the reaction Mo(CH2CHCH2)Cp(CO)2* + O* → Mo(CH2CCH2)Cp(CO)2* + OH* on Mo(321) precovered with 10.8 O per nm², 1.67 nm² cell; harmonic transition-state theory on RPBE//rev-vdW-DF2 (remark: an adsorbed state may be short-lived; it may split as it lands; the barrier may be far too high, as the path may not begin at the reactant's lowest pose; may be too fast, as any rise to the separated fragments isn't counted); log10 k_fwd (s⁻¹ per site, unit coverages) at 200 °C: -38.4; log10 k_fwd (s⁻¹ per site, unit coverages) at 300 °C: -30.0; log10 k_fwd (s⁻¹ per site, unit coverages) at 400 °C: -24.1
amorphous mixed oxide of indium, gallium and zinc in the atomic proportions 3:1:1, Zn atom (bonded to 4 O; 2.32 Å from the defect) at an O vacancy holding two H (charge 0; as two H on metals; the missing O was bonded to 1 In and 2 Ga; nearest metals Ga at 2.0 Å, Ga at 2.2 Å, In at 2.7 Å, In at 3.4 Å and In at 3.6 Å); LAK on r2SCAN geometries (remark: such values missed their lab check; a learned potential made the glass); ⁶⁷Zn quadrupolar coupling constant C_Q: -33.6 MHz
metathesis reaction RuCl4 + SiH(CH3)3 → RuHCl3 + SiCl(CH3)3 in the gas phase; transition-state theory with Eckart tunneling on ωB97M-V//ωB97X-D3(BJ) (remark: not checked against measurements; a ground state's spin is unsure); high-pressure-limit log₁₀(reaction efficiency per collision) at 100 °C: -8.9; high-pressure-limit log₁₀(reaction efficiency per collision) at 200 °C: -8.2; high-pressure-limit log₁₀(reaction efficiency per collision) at 300 °C: -7.7; high-pressure-limit log₁₀(reaction efficiency per collision) at 400 °C: -7.3
Sc_Al in IrAl(110) (Al/Ir-terminated, site depth 2.2 Å); BEEF-vdW on rescaled rev-vdW-DF2 geometries (remark: the same calculation in rev-vdW-DF2 missed its lab check on pure metals); E_f(Sc_Al) with respect to solid Sc and Al: -0.05 eV; segregation energy relative to the equivalent site 4.4 Å below the surface (negative if this site is favored): -0.01 eV
a shorted capacitor of polar (Pca21) Hf0.5Zr0.5O2 (001) between Ta-ended TaN(111) electrodes, 8 cation planes thick, ordered alloy, rock-salt TaN strained to fit the film, abrupt single-domain model, polarization counted from cubic fluorite, with 1 O removed for each outermost cation at its top interface, polarized toward the top interface; PBEsol with a finer k-mesh on r2SCAN+rVV10 geometries (remark: the same calculation in HSE06 missed its lab check; an electrode reconstructed); electron barrier Φe at the interface with negative bound polarization charge: 0.75 eV; EC − EF at the interface that the polarisation points towards: 0.42 eV; hole barrier Φh at the interface with negative bound polarization charge: 3.27 eV; p-type Schottky barrier with polarisation pointing towards the interface: 3.60 eV
monoclinic HfO2(001) bearing 7.6 bridging OH per nm² (hydroxylated), reaction O-H* + O-Mg(C5H5)* → (O)2Mg* + CpH (later ligand exchange; following O-H* + MgCp2 → O-Mg(C5H5)* + CpH; the grafted Mg is bonded to two O and one OH of the surface), 1.06 nm² supercell; HSE06-D3(BJ)//r2SCAN+rVV10; energy of the slab's lowest unoccupied state relative to the vacuum level after reaction and removal of any gas-phase product: -2.12 eV
adsorbate-free Ir(111) surface, ordered monolayer of the amine C12H27N (R-NH2 → RNH2*, R = dodecyl), grafting density 3.93 molecules/nm², 1 per simulation cell; optB88-vdW on rev-vdW-DF2 geometries (remark: not checked against measurements; a thicker slab probably binds a little more strongly); reaction energy per molecule relative to the uncoated surface and gas-phase molecules (negative = favorable): -2.52 eV
HfSi2 (Cmcm), free-standing 1.48 nm diameter [100] nanowire, 39 atoms per repeat, as Hf13Si26; PBEsol on rescaled r2SCAN geometries (remark: partly reconstructed from the ideal cut); DOS at EF: 0.410 states/(eV atom)
α-quartz SiO2(0001) with 9.7 geminal silanols per nm², then OH replaced by Cl at 0.7 per nm², recoil ejection of SiCl(OH) from the surface, 21.83 eV kick of the SiCl(OH) group as a whole away from the surface along its normal, attached through 2 Si-O bonds, Si 1.60 Å below the topmost atom, 1.44 nm² cell at 0 K, one trajectory, fragment = kicked atoms with any co-departing ligands, minus dropped ones; r2SCAN molecular dynamics; kinetic energy of the leaving fragment in the normal direction, t = 7.49 fs: 19.12 eV; kinetic energy of the leaving fragment in the normal direction, t = 15.15 fs: 14.74 eV; kinetic energy of the leaving fragment in the normal direction, t = 24.83 fs: 9.97 eV; kinetic energy of the leaving fragment in the normal direction, t = 35.63 fs: 6.01 eV; kinetic energy of the leaving fragment in the normal direction, t = 50.92 fs: 3.95 eV; kinetic energy of the leaving fragment in the normal direction, t = 68.92 fs: 2.38 eV
amorphous mixed oxide of indium, gallium and zinc in the atomic proportions 2:1:3, 36 Zn atoms, quenched structure 7, no defects; r2SCAN with semicore states (remark: such values missed their lab check; a learned potential made the glass); site-averaged absolute value of C_Q for ⁶⁷Zn (all Zn sites): 22.9 MHz; mean absolute ⁶⁷Zn C_Q of the 30 ZnO4 sites: 23.0 MHz; mean absolute ⁶⁷Zn C_Q of the 5 ZnO5 sites: 16.3 MHz
β-phase Si3N4 (0001) surface with areal densities of 6.0 NH2/nm² and 6.0 NH/nm², band of the bend of NH bonded to two Si (the higher in wavenumber of 2 such; one mode per cell) at the reacting site before the step N-MoF5* + NH3 → N-MoF4(NH2)* + HF (earlier: MoF6 binds at N-H and loses F as HF; one surface proton had also moved), cell area 1.5 nm²; rev-vdW-DF2 (remark: not checked against measurements); absolute IR intensity A per cell (E-field perpendicular to the surface): 5.2 km/mol
amorphous In-Ga-Zn oxide (In:Ga:Zn = 1:1:2), In atom (neighbours O at 2.05, 2.11, 2.17, 2.25, 2.27 and 2.55 Å; nearest metal Zn at 3.14 Å; 2.74 Å from the defect) at interstitial H (charge +1; as a hydroxyl; nearest metals Zn at 2.4 Å, In at 2.6 Å, In at 2.7 Å, Zn at 2.9 Å and Zn at 3.0 Å); LAK on r2SCAN geometries (remark: such values missed their lab check, which had only other elements; a learned potential made the glass); C_Q(¹¹⁵In): -334 MHz; quadrupolar asymmetry parameter ηQ: 0.82
cubic ordered ZnSe0.25S0.75 (#215), Ta interstitial, ordered alloy; r2SCAN with HSE06 band edges (remark: a lower state may be missing; spin-orbit coupling matters here, and is left out; less sure for a partly filled d or f shell; a charge may not be stable; an unsure finite-size correction; the host's gap may be too narrow); ε(5+/3+) − Ev: 0.04 eV; Ec − ε(5+/3+): 3.00 eV
rutile O2Ti (#136), Rh incorporated on the Ti sublattice, spin-3/2 center with charge +2 and roughly C2 symmetry; DD-PBE0 on HSE06 geometries (remark: the ground state is unsure); total oxygen spin population: 1.77 electrons; total rhodium spin population: 1.28 electrons; total titanium spin population: -0.06 electrons
InN, Ta incorporated on the In sublattice, defects of charge +2 at 1×10²⁰ cm⁻³, 300 K, single-mode relaxation time approximation, no scattering by free electrons or holes; HSE06 (partly with r2SCAN force constants) + T-matrix and Boltzmann transport (remark: the same calculation in r2SCAN missed its lab check on dopants that give free carriers; the defect's scattering is probably a little low; from a small supercell, whose images affect the defect strongly); frequency up to which the spectral thermal conductivity integrates to 50% of κ_lat: 1.8 THz; MFP below which phonons contribute 50% of the lattice thermal conductivity: 350 nm
h-BN, complex of Al incorporated on the B sublattice and a N antisite on the B site, 0 charge state, lattice parameters fixed at experimental values; DFT-r2SCAN; Bader effective charge of an individual N atom at a distance of 0.8 Å from the defect center: -1.46 e; Bader effective charge of an individual N atom at a distance of 1.4 Å from the defect center: 0.01 e; Bader effective charge of an individual N atom at a distance of 1.9 Å from the defect center: -1.50 e; Bader effective charge of an individual N atom at a distance of 2.1 Å from the defect center: -2.25 e; B Bader charge (mean of 2 atoms, 2.2 Å from defect centre): 2.21 e; Bader effective charge of an individual N atom at a distance of 2.6 Å from the defect center: -1.50 e